Calculations on CaPt2In7 (I4/mmm) with r2SCAN meta-GGA (remark: metallic, and in good metals electrons carry most of the heat) yield a bulk over shear modulus of 2.47, a longitudinal sound speed of 3.41 km/s, a transverse sound speed of 1.75 km/s, a mean sound speed of 1.96 km/s, a Debye temperature of 203 K and a minimum lattice thermal conductivity of 0.47 W/(m K).
Calculations on C6H15ClN2S (P-1) with r²SCAN+rVV10 yield a bulk over shear modulus of 3.13, a longitudinal sound speed of 3.82 km/s, a transverse sound speed of 1.81 km/s, a mean sound speed of 2.04 km/s, a Debye temperature of 290 K and a minimum lattice thermal conductivity of 0.95 W/(m K).
With r2SCAN meta-GGA, we obtain for ScHf2Al9 (P4/mmm) (remark: metallic, and in good metals electrons carry most of the heat) a bulk over shear modulus of 1.41, a longitudinal sound speed of 6.26 km/s, a transverse sound speed of 3.78 km/s, a mean sound speed of 4.18 km/s, a Debye temperature of 485 K and a minimum lattice thermal conductivity of 1.2 W/(m K).
With r2SCAN meta-GGA, we obtain for SrBiO3 (C2/m) a bulk over shear modulus of 2.46, a longitudinal sound speed of 5.06 km/s, a transverse sound speed of 2.60 km/s, a mean sound speed of 2.91 km/s, a Debye temperature of 346 K and a minimum lattice thermal conductivity of 0.91 W/(m K).